DFT results

Compound	Symmetry	Case	Method	Remark	Mean phonon-defect scattering rate τ⁻¹ at a frequency of 0.5 THz [ns⁻¹]	Mean phonon-defect scattering rate τ⁻¹ at a frequency of 1 THz [ns⁻¹]
ZnInGaO4	R3m	As on Zn's site, ordered model, charge +3, no free-carrier scattering, 1e20 defects/cm³	HSE06 (partly with r2SCAN force constants) + T-matrix and Boltzmann transport	the same calculation in r2SCAN missed its lab check on dopants that give free carriers; the defect's scattering is probably a little low; the real, disordered material conducts heat much less well	0.10	2.4